Ba3ScIn4 in P4/mmm / r2SCAN / number of 5p electrons per indium atom in filled states 2.6 / band center ε_5p − EF of occupied In states -1.37 eV